Calculated properties

According to r2SCAN molecular dynamics, the Sb primary knock-on atom (PKA) in Sb₂Te₃ (tetradymite, 6 Te neighbours, 140 atoms, 0 K, r2SCAN+rVV10 lattice, kick direction [-0.84 1 -0.16 -0.28], 14° off the nearest bond, impact parameter 0.8 Å at the Te atom 3.1 Å downstream, one simulation after a 10.9 eV kick) has an elapsed time t at peak PE of 188.2 fs, a distance between the recoiling atom and its original site at the time of maximum PE of 1.36 Å, a closest approach between any two antimony atoms in the cell of 3.31 Å, a minimum Sb–Te distance reached in the cell of 2.11 Å and a closest approach between any two tellurium atoms in the cell of 2.39 Å.

At the r2SCAN molecular dynamics level, the Se primary knock-on atom (PKA) in WSe₂ (2H, 3-fold W-coordinated PKA, 150 atoms, T = 0 K, r2SCAN+rVV10 lattice constants, PKA direction [0.8 -1 0.2 -0.14] at 60° to a bond, impact parameter 1.5 Å on the Se atom 3.0 Å ahead, one run, E_PKA = 15.7 eV) (remark: may be off, as a trajectory didn't conserve energy well) shows an elapsed time t at peak PE of 180.0 fs, a distance between the recoiling atom and its original site at the time of maximum PE of 3.75 Å, a closest approach between any two selenium atoms in the cell of 2.05 Å, a minimum Se–W distance reached in the cell of 2.19 Å and a closest approach between any two tungsten atoms in the cell of 2.74 Å.